Calculated properties

According to rev-vdW-DF2, Mo_Si in Ti₅Si₃(0001) (Si/Ti-terminated, site depth 5.1 Å) has a height of Mo above the clean surface's top atoms of -5.09 Å, a displacement of Mo from the lattice site of 0.25 Å, a distance from Mo to the nearest Ti of 2.56 Å, a distance from Mo to the nearest Si of 2.77 Å, a Bader charge of Mo of -1.31 e and a largest displacement of a host atom of 0.19 Å.

According to rev-vdW-DF2, Mo_Co in CoSi₂(110) (Co/Si-terminated, site depth 1.9 Å) (Mo relaxes off the site) (remark: metastable, as the impurity lies lower away from the site) has a height of Mo above the clean surface's top atoms of -1.09 Å, a displacement of Mo from the lattice site of 0.87 Å, a distance from Mo to the nearest Si of 2.43 Å, a Bader charge of Mo of 0.06 e and a largest displacement of a host atom of 1.02 Å.

At the rev-vdW-DF2 level, Mo substituting for one Si atom at a depth of 4.6 Å in Si/Ti-terminated C54-TiSi₂(131) (axes a < b < c) shows a height of Mo above the clean surface's top atoms of -4.82 Å, a displacement of Mo from the lattice site of 0.25 Å, a distance from Mo to the nearest Ti of 2.54 Å, a distance from Mo to the nearest Si of 2.61 Å, a Bader charge of Mo of -0.19 e and a largest displacement of a host atom of 0.13 Å.